Calculated properties

DFT-PBEsol predicts that rhombohedral ordered Cd0.2Zn0.8S0.4Te0.6 in R3m, no. 160 (under biaxial strain of +1.6% in the (10-10) plane) has an E_strain of 3.877 meV/atom and a mean in-plane stress (negative in compression) of 1.506 GPa.